First-principles data

monoclinic Rb3Cu2CoF9 (Cm)
functional: HSE06 hybrid DFT
calculated smallest direct band-gap energy Eg,dir: 3.67 eV

Mg3Ni3PdO8 (R-3m)
functional: HSE06 hybrid DFT
maximum absolute local magnetic moment on Ni (atomic-sphere integration): 1.72 μB
maximum absolute local magnetic moment on O (atomic-sphere integration): 0.12 μB

rhombohedral K4Ac3PuTe8 (R-3m)
functional: r²SCAN+rVV10
nearest-neighbour bond length d(Pu–Te): 3.21 Å
nearest-neighbour bond length d(Ac–Te): 3.32 Å
nearest-neighbour bond length d(K–Te): 3.51 Å

hexagonal NbNiZn (P6_3/mmc)
functional: r2SCAN meta-GGA
nearest-neighbour bond length d(Ni–Zn): 2.47 Å
first-neighbor distance r(Nb–Nb): 2.59 Å

γ-SeO2 (Pmc2_1)
functional: r²SCAN+rVV10
nearest-neighbour bond length d(Se–O): 1.62 Å

tetragonal YRh2Ge (I4/mmm)
functional: r2SCAN meta-GGA
mean ε2 over 800–2500 nm (interband only, no Drude term): 17

monoclinic Rb2UB2O7 (C2/c)
functional: r2SCAN meta-GGA
number of electrons in occupied 4p states per Rb atom: 6.0
occupied Rb 4p band centre relative to the VBM: -8.60 eV
number of electrons in occupied 6d states per U atom: 1.7
occupied U 6d band centre relative to the VBM: -3.26 eV
number of electrons in occupied 5f states per U atom: 2.5
occupied U 5f band centre relative to the VBM: -1.61 eV

monoclinic Dy2Te4O11 (C2/c)
functional: r2SCAN meta-GGA
remark: 4f levels left out
distance to the convex hull: 0.0 meV/atom
calculated density: 6.82 g/cc
formation energy per atom including spin-orbit coupling: -1.997 eV atom⁻¹

rhombohedral Mg4Ag3Sn (R-3m)
functional: r2SCAN meta-GGA
electric field gradient Vzz at Sn: 3.12 ×10²¹ V/m²
(Vxx − Vyy)/Vzz at the Sn site: 0.00

Ti5Ru4Cu (P4/mmm)
functional: r2SCAN meta-GGA
B0: 206 GPa

tetragonal Rh4Pd2In2C (P4/mmm)
functional: r2SCAN meta-GGA
absorption cross section per unit volume of a small sphere in water from 400 to 700 nm: 18 μm²/μm³
absorption cross section per unit volume of a small sphere in water from 700 to 1350 nm: 3.6 μm²/μm³

triclinic Mo17O47 (P1)
functional: r²SCAN+U
net spin moment: 0.0 μ_B/atom